Computed values

Sn2TiS3Se3 (space group P3m1, No. 156), pressurized to 1 GPa
functional: OFR2
calculated smallest direct gap: 0.474 eV

NaInS2 (space group P3m1)
functional: HSEsol
calculated smallest direct gap: 2.873 eV

NaYSeTe (space group I212121, No. 24)
functional: rev-vdW-DF2
calculated smallest direct gap: 2.002 eV

GaAlAsSb (space group P3m1, No. 156), biaxial ε∥ = -3.6%, (0001) plane
functional: r²SCAN+D4
calculated smallest direct gap: 0.877 eV